Computed values

* IrRuPt2O8 in Immm: HSE06 (remark: doubtful: the cell and its end members may not have kept one structure) mixing enthalpy with respect to Cmmm RuPtO4 and Cmmm IrPtO4 -77.75 meV/atom